Simulation summary

1. wurtzite GaN, iron interstitial defect (Fe$_\text{i}$), overall spin moment 5 μB when the defect charge is +3, 4 μB when it is +2: HSE06 triple donor level (+3/+2) above E$_{v}$ 0.16 eV, triple donor level (+3/+2) below E$_{c}$ 3.05 eV